ScNiAl (#157), Ge incorporated on the Al sublattice, 1 out of 9 / optB88-vdW / D(E) averaged from about 0.4 eV below to about 0.4 eV above E_F 0.668 states/eV per atom